## β-silicon nitride, complex formed by carbon on the silicon site and carbon on the silicon site (C_Si–C_Si), charge -1, spin 1/2, about C1 symmetry, nucleus: Si with 4 N at 1.72 to 1.76 Å, 2.77 Å from the atom with the most spin
HSE06 results
remark: this charge is never the stable one; the isotropic part lacks core polarization
isotropic hyperfine interaction with the ²⁹Si nucleus: -53.8 MHz
anisotropic HF interaction constant b for ²⁹Si (defined by A∥ = a + 2b): -3.30 MHz

## diamond cubic Si in Fd-3m, Tl on Si's site, charge 0, spin 1/2, about C3v symmetry, nucleus: Si with 3 Si at 2.33 Å and 1 Tl at 2.64 Å, with the most spin
DD-PBE0 on HSE06 geometries results
remark: probably depends on the cell's size; the isotropic part lacks core polarization
isotropic hyperfine interaction with the ²⁹Si nucleus: -27.3 MHz
anisotropic HF interaction constant b for ²⁹Si (defined by A∥ = a + 2b): -21.3 MHz